DFT results

amorphous InGaZnO4 of low density (5.53 g/cm³), In atom (neighbours O at 2.09, 2.10, 2.10, 2.12 and 2.15 Å; nearest metal Zn at 3.19 Å; 2.67 Å from the defect) at interstitial H (charge +1; as a hydroxyl; nearest metals Ga at 2.5 Å, In at 2.7 Å, In at 2.7 Å, In at 2.8 Å and Zn at 3.1 Å) by HSE06 ΔSCF on r²SCAN geometries (remark: not checked against measurements; a learned potential made the glass; without the cell's charged background, about 0.2 eV higher per unit of positive charge) -> core-level In 3d binding-energy shift (relative to its element's mean in the defect-free film) 0.14 eV